formula  symmetry  system  functional  remark  energy difference ΔE with respect to the R$\bar{3}$m arrangement having 0% dissimilar-atom pairs [meV atom⁻¹]
Sc2InAl2N5  R3m  R3m order with 12% unlike pairs  DFT (r2SCAN)  doubtful: it includes the strain energy of another functional's geometry  -9.134
rhombohedral YSc$_{2}$In$_{2}$N$_{5}$  R$\bar{3}$m  R$\bar{3}$m configuration, 25% heteroatomic pairs  PET-OMat-S (machine-learned potential)  -  5.263